At the r²SCAN level, post-perovskite magnesium metagermanate (uniaxial strain ∥ [010]: +2.25%) shows a distance from O to its farthest first-shell neighbor of 2.044 Å and a mean transverse strain ε_trans of -0.306 %.